Simulation summary

1. V₃W₃B₈ [Pmm2, No. 25]: DFT (r2SCAN) shear modulus of elasticity 230 GPa, E-modulus 557 GPa, Poisson ratio 0.21, calculated density 10.3 g/cm^3, K 319 GPa, elastic anisotropy index Aᵁ 0.09
2. MgPt₅Au₂ [I4/mmm, No. 139]: DFT (r2SCAN) shear modulus of elasticity 55.2 GPa, E-modulus 152 GPa, Poisson ratio 0.38, calculated density 18.3 g/cm^3, K 203 GPa, elastic anisotropy index Aᵁ 0.30
3. SrLa₅Bi₆ [C2/m, No. 12]: r²SCAN+rVV10 shear modulus of elasticity 23.0 GPa, E-modulus 59.7 GPa, Poisson ratio 0.30, calculated density 7.67 g/cm^3, K 48.7 GPa, elastic anisotropy index Aᵁ 2.6
4. Y₄PdAg₂Al [R3̄m, No. 166]: DFT (r2SCAN) shear modulus of elasticity 30.4 GPa, E-modulus 80.4 GPa, Poisson ratio 0.32, calculated density 6.30 g/cm^3, K 75.9 GPa, elastic anisotropy index Aᵁ 0.30
5. Pd2Zn [Pnma]: DFT (r2SCAN) shear modulus of elasticity 52.0 GPa, E-modulus 141 GPa, Poisson ratio 0.36, calculated density 10.8 g/cm^3, K 165 GPa, elastic anisotropy index Aᵁ 0.55
6. Zr₄PdPt₃ [Pm, No. 6]: DFT (r2SCAN) shear modulus of elasticity 46.4 GPa, E-modulus 128 GPa, Poisson ratio 0.37, calculated density 11.5 g/cm^3, K 167 GPa, elastic anisotropy index Aᵁ 0.87
7. Y₂FeSi₄ [Amm2, No. 38]: DFT (r2SCAN) shear modulus of elasticity 60.1 GPa, E-modulus 146 GPa, Poisson ratio 0.21, calculated density 4.53 g/cm^3, K 80.5 GPa, elastic anisotropy index Aᵁ 0.65
8. Nb₆MoRu [I4/mmm, No. 139]: DFT (r2SCAN) shear modulus of elasticity 80.3 GPa, E-modulus 213 GPa, Poisson ratio 0.33, calculated density 9.18 g/cm^3, K 206 GPa, elastic anisotropy index Aᵁ 0.22
9. La₂Rh₄AgSb₃ [P4̄m2, No. 115]: DFT (r2SCAN) shear modulus of elasticity 33.0 GPa, E-modulus 91.0 GPa, Poisson ratio 0.38, calculated density 9.08 g/cm^3, K 124 GPa, elastic anisotropy index Aᵁ 0.68
10. RbY(SeO3)2 [Pnma]: DFT (r2SCAN) shear modulus of elasticity 16.6 GPa, E-modulus 41.8 GPa, Poisson ratio 0.26, calculated density 4.04 g/cm^3, K 23.0 GPa, elastic anisotropy index Aᵁ 2.8
11. Nb3VC2P2 [P3m1]: DFT (r2SCAN) shear modulus of elasticity 149 GPa, E-modulus 368 GPa, Poisson ratio 0.24, calculated density 6.63 g/cm^3, K 231 GPa, elastic anisotropy index Aᵁ 0.33
12. Ca₂BiZrO₆ [R3, No. 146]: DFT (r2SCAN) shear modulus of elasticity 59.6 GPa, E-modulus 155 GPa, Poisson ratio 0.30, calculated density 5.61 g/cm^3, K 126 GPa, elastic anisotropy index Aᵁ 0.17
13. PrRu2B2 [Fddd]: DFT (r2SCAN) shear modulus of elasticity 60.0 GPa, E-modulus 162 GPa, Poisson ratio 0.35, calculated density 8.11 g/cm^3, K 182 GPa, elastic anisotropy index Aᵁ 0.64
14. CoNi3 [Pmmm]: DFT (r2SCAN) shear modulus of elasticity 104 GPa, E-modulus 269 GPa, Poisson ratio 0.30, calculated density 9.24 g/cm^3, K 222 GPa, elastic anisotropy index Aᵁ 1.4
15. WPt₉Al₂ [P4/mmm, No. 123]: DFT (r2SCAN) shear modulus of elasticity 98.8 GPa, E-modulus 262 GPa, Poisson ratio 0.33, calculated density 18.4 g/cm^3, K 255 GPa, elastic anisotropy index Aᵁ 0.27
16. MgPdAuSn [F4̄3m, No. 216]: DFT (r2SCAN) shear modulus of elasticity 22.4 GPa, E-modulus 62.8 GPa, Poisson ratio 0.40, calculated density 10.4 g/cm^3, K 106 GPa, elastic anisotropy index Aᵁ 5.8
17. CaScAu₄ [P4/mmm, No. 123]: DFT (r2SCAN) shear modulus of elasticity 36.1 GPa, E-modulus 96.5 GPa, Poisson ratio 0.34, calculated density 12.3 g/cm^3, K 97.4 GPa, elastic anisotropy index Aᵁ 0.98
18. CdSbP [C2, No. 5]: r²SCAN+rVV10 shear modulus of elasticity 21.5 GPa, E-modulus 55.1 GPa, Poisson ratio 0.28, calculated density 5.59 g/cm^3, K 40.6 GPa, elastic anisotropy index Aᵁ 3.0
19. MnTi₃S₆ [P3̄1c, No. 163]: DFT (r2SCAN) shear modulus of elasticity 44.3 GPa, E-modulus 106 GPa, Poisson ratio 0.19, calculated density 3.54 g/cm^3, K 55.4 GPa, elastic anisotropy index Aᵁ 0.37
20. Y₂Cu₃GaAl₄ [P4̄m2, No. 115]: DFT (r2SCAN) shear modulus of elasticity 48.6 GPa, E-modulus 125 GPa, Poisson ratio 0.29, calculated density 5.20 g/cm^3, K 97.4 GPa, elastic anisotropy index Aᵁ 0.29
21. Li2LaTa2O7 [I4/mmm]: DFT (r2SCAN) shear modulus of elasticity 72.9 GPa, E-modulus 181 GPa, Poisson ratio 0.24, calculated density 7.24 g/cm^3, K 94.9 GPa, elastic anisotropy index Aᵁ 1.3
22. Sr₂PdZn₃Ge₄ [P4̄m2, No. 115]: DFT (r2SCAN) shear modulus of elasticity 31.2 GPa, E-modulus 81.3 GPa, Poisson ratio 0.31, calculated density 6.34 g/cm^3, K 69.5 GPa, elastic anisotropy index Aᵁ 0.12
23. ATO-type AlPO₄: DFT (r2SCAN) shear modulus of elasticity 13.3 GPa, E-modulus 32.1 GPa, Poisson ratio 0.21, calculated density 1.93 g/cm^3, K 18.3 GPa, elastic anisotropy index Aᵁ 5.8 [observed: AlPO4 (phase not stated): density = 2566 kg/m³ (298 K); AlPO4 (α-quartz type, P3121): shear modulus = 33.02 GPa (298 K, Hill average from single-crystal constants, ultrasonic pulse), Poisson's ratio = 0.09 (298 K, Hill average from single-crystal constants, ultrasonic pulse), bulk modulus = 29.3 GPa (298 K, adiabatic, Hill average from single-crystal constants, ultrasonic pulse)]
24. BaCr₂O₇ [C2/c, No. 15]: DFT (r2SCAN) shear modulus of elasticity 14.7 GPa, E-modulus 37.8 GPa, Poisson ratio 0.28, calculated density 3.66 g/cm^3, K 27.7 GPa, elastic anisotropy index Aᵁ 0.64
25. Ba₂ScGaSe₅ [Cmc2₁, No. 36]: r²SCAN+rVV10 shear modulus of elasticity 22.8 GPa, E-modulus 58.1 GPa, Poisson ratio 0.27, calculated density 5.18 g/cm^3, K 42.1 GPa, elastic anisotropy index Aᵁ 0.86
26. ScHf₄S₈ [R3̄m, No. 166]: DFT (r2SCAN) shear modulus of elasticity 48.0 GPa, E-modulus 117 GPa, Poisson ratio 0.22, calculated density 6.23 g/cm^3, K 67.0 GPa, elastic anisotropy index Aᵁ 0.59
27. CrCl₂ [Pnnm, No. 58]: r²SCAN+U shear modulus of elasticity 12.5 GPa, E-modulus 31.3 GPa, Poisson ratio 0.25, calculated density 2.90 g/cm^3, K 17.3 GPa, elastic anisotropy index Aᵁ 2.1 [observed: density = 2.9 g/cm³ (298 K)]
28. La2Ag5Al3 [P-4m2]: DFT (r2SCAN) shear modulus of elasticity 20.6 GPa, E-modulus 56.7 GPa, Poisson ratio 0.37, calculated density 6.83 g/cm^3, K 74.5 GPa, elastic anisotropy index Aᵁ 0.23
29. Zr₂Ga [I4/mcm, No. 140]: DFT (r2SCAN) shear modulus of elasticity 58.2 GPa, E-modulus 149 GPa, Poisson ratio 0.28, calculated density 6.86 g/cm^3, K 112 GPa, elastic anisotropy index Aᵁ 0.54
30. Ni₉Ge₂S₂ [I4̄m2, No. 119]: DFT (r2SCAN) shear modulus of elasticity 70.3 GPa, E-modulus 186 GPa, Poisson ratio 0.32, calculated density 7.89 g/cm^3, K 177 GPa, elastic anisotropy index Aᵁ 0.08
31. BaRu2O6 [Pbam]: DFT (r2SCAN) shear modulus of elasticity 75.7 GPa, E-modulus 194 GPa, Poisson ratio 0.28, calculated density 6.22 g/cm^3, K 137 GPa, elastic anisotropy index Aᵁ 1.2
32. Sc₂GeSe [Pmmn, No. 59]: DFT (r2SCAN) shear modulus of elasticity 51.5 GPa, E-modulus 127 GPa, Poisson ratio 0.23, calculated density 4.80 g/cm^3, K 79.7 GPa, elastic anisotropy index Aᵁ 0.46